Relaxed structures from a DFT study of an ordered monolayer of the amine C6H7N (R-NH2 → RNH2*, R = phenyl) on bare Ru(0001)

They can include metastable forms, forms that only their symmetry keeps from distorting, and reference structures, such as a clean host or a free molecule. Many lattices were held, and may come from another functional. Learned potentials proposed many of the starting structures, and made any amorphous part.

A slab (12 C, 14 H, 2 N and 28 Ru atoms), relaxed in rev-vdW-DF2 with the first 14 atoms held:
56
Lattice="-9.4395 2.3357 0 0 -4.6713 0 0 0 30" pbc="T T F"
Ru -5.394 -3.114 1
Ru -2.697 -3.114 1
Ru 0 -3.114 1
Ru -6.742 -0.779 1
Ru -4.045 -0.779 1
Ru -1.349 -0.779 1
Ru -8.091 1.557 1
Ru -1.349 -3.893 3.126
Ru -8.091 -1.557 3.126
Ru -5.394 -1.557 3.126
Ru -2.697 -1.557 3.126
Ru 0 -1.557 3.126
Ru -6.742 0.779 3.126
Ru -4.045 0.779 3.126
Ru -5.397 -3.114 5.265
Ru -2.698 -3.119 5.27
Ru -9.437 -0.775 5.271
Ru -6.74 -0.776 5.272
Ru -4.043 -0.782 5.267
Ru -1.341 -0.782 5.259
Ru -8.088 1.552 5.268
Ru -1.366 -3.895 7.329
Ru -5.366 -1.562 7.339
Ru -2.693 -1.565 7.343
Ru -0.024 -1.567 7.325
Ru -6.72 0.768 7.327
Ru -4.036 0.776 7.341
Ru -8.094 -1.557 7.409
N -8.16 -1.686 9.631
H -7.855 -2.66 9.775
H -5.498 -1.632 9.81
H -2.257 -4.04 9.887
H -9.167 -1.649 9.888
C -5.995 -0.891 10.456
C -7.391 -0.809 10.462
H -1.468 -0.642 10.645
N -1.582 0.376 10.622
H -3.258 -2.287 11.143
C -5.246 -0.074 11.299
H -4.157 -0.136 11.277
H -9.125 0.133 11.341
C -8.032 0.097 11.317
C -1.787 -3.691 11.872
C -2.677 -2.613 12.013
C -5.88 0.818 12.166
C -7.272 0.9 12.173
H -5.288 -3.22 12.831
H -7.769 1.6 12.85
H -0.395 -0.311 12.9
C -1.074 -4.132 12.998
C -2.863 -2.013 13.26
H -3.571 -1.186 13.359
C -1.26 -3.524 14.237
C -2.16 -2.464 14.379
H -0.705 -3.892 15.102
H -2.308 -1.988 15.35

A slab (12 C, 14 H, 2 N and 32 Ru atoms), relaxed in rev-vdW-DF2 with the first 16 atoms held:
60
Lattice="-10.788 0 0 0 -4.6713 0 0 0 30" pbc="T T F"
Ru -8.091 -3.114 1
Ru -5.394 -3.114 1
Ru -2.697 -3.114 1
Ru 0 -3.114 1
Ru -9.44 -0.779 1
Ru -6.742 -0.779 1
Ru -4.045 -0.779 1
Ru -1.348 -0.779 1
Ru -9.44 -3.893 3.126
Ru -6.742 -3.893 3.126
Ru -4.045 -3.893 3.126
Ru -1.348 -3.893 3.126
Ru -8.091 -1.557 3.126
Ru -5.394 -1.557 3.126
Ru -2.697 -1.557 3.126
Ru 0 -1.557 3.126
Ru -10.781 -3.122 5.253
Ru -8.087 -3.121 5.258
Ru -5.395 -3.117 5.27
Ru -2.699 -3.116 5.258
Ru -9.439 -0.783 5.26
Ru -6.739 -0.781 5.265
Ru -4.048 -0.786 5.263
Ru -1.355 -0.785 5.254
Ru -9.457 -3.913 7.311
Ru -6.736 -3.909 7.322
Ru -1.321 -3.9 7.326
Ru -5.402 -1.57 7.324
Ru -2.682 -1.572 7.314
Ru -0.025 -1.56 7.312
Ru -4.035 -3.892 7.408
Ru -8.1 -1.557 7.399
H -9.389 -2.069 9.63
N -8.391 -1.819 9.647
N -3.955 -4.061 9.683
H -7.848 -2.69 9.733
H -3.688 -0.384 9.72
H -1.285 -4.107 9.802
H -4.951 -3.986 9.918
H -5.981 -1.221 10.425
C -1.747 -3.385 10.493
C -3.139 -3.268 10.549
C -8.075 -0.889 10.675
C -6.735 -0.701 11.022
H -10.12 -0.335 11.087
H -10.658 -2.699 11.276
C -0.955 -2.605 11.333
C -9.073 -0.201 11.371
C -3.719 -2.385 11.467
H -4.804 -2.334 11.552
C -6.395 -4.561 12.104
C -1.528 -1.717 12.245
C -2.917 -1.613 12.313
H -5.347 -4.456 12.394
C -8.724 -4.043 12.443
C -7.389 -3.89 12.822
H -0.897 -1.11 12.899
H -9.507 -3.522 13
H -3.382 -0.935 13.033
H -7.127 -3.251 13.668
